Cs2ThI6 [P-3m1], (0001) surface, 13.7 Å film; HISS (remark: doubtful: it includes the strain energy of another functional's geometry); surface energy σ 0.0 J m-2
GaInNSb [Pmn2_1], (1 0 0) face, d_slab = 9.6 Å; GAM (remark: doubtful: it includes the strain energy of another functional's geometry); surface energy σ 0.1 J m-2
Al2CuNi [Fm-3m], (1 1 0) face, d_slab = 8.2 Å; LDA (remark: doubtful: it includes the strain energy of another functional's geometry); surface energy σ 1.6 J m-2
ZnBeTe2 [Pmc2_1], (0 1 0) face, d_slab = 14.3 Å; HSE06; surface energy σ 0.3 J m-2
AuBa2N [R3m], (11-20) face, d_slab = 4.0 Å; PBEsol; surface energy σ 0.3 J m-2
Pt3La3Ge [P-1], (0 1 0) face, d_slab = 10.9 Å; HSE06 (remark: doubtful: it includes the strain energy of another functional's geometry); surface energy σ 0.8 J m-2
AlGaS2Se [Cm], (0 1 0) face, d_slab = 7.5 Å; HSE06; surface energy σ 0.3 J m-2
Ir2CaO6 [P-31m], (11-20) face, d_slab = 5.2 Å; PBEsol (remark: doubtful); surface energy σ 1.2 J m-2
ZrHfCSi [P4/mmm], (1 1 0) face, d_slab = 12.5 Å; HSE06 (remark: doubtful: it includes the strain energy of another functional's geometry); surface energy σ 1.0 J m-2
Hf3O [P6_322], (11-20) face, d_slab = 8.3 Å; r2SCAN+D3(BJ) (remark: doubtful: it includes the strain energy of another functional's geometry); surface energy σ 2.9 J m-2
LaAcS4 [Cm], (0 1 0) face, d_slab = 12.9 Å; HSE06; surface energy σ 0.6 J m-2
NiAs-type CoSb [P63/mmc], (11-20) surface, 7.6 Å film; LDA (remark: doubtful: it includes the strain energy of another functional's geometry); surface energy σ 1.8 J m-2
RbCrSe2 [R-3m], (11-20) surface, 5.7 Å film; r2SCAN+rVV10; surface energy σ 0.6 J m-2
GaFeGe [Fddd], (0 1 0) face, d_slab = 8.5 Å; PBEsol; surface energy σ 1.5 J m-2
MoCo5 [P-62m], (10-10) surface, 3.8 Å film; r²SCAN; surface energy σ 2.7 J m-2
PdMnS2 [R-3m], (11-20) face, d_slab = 7.8 Å; HSE06 (remark: doubtful: it includes the strain energy of another functional's geometry); surface energy σ 0.3 J m-2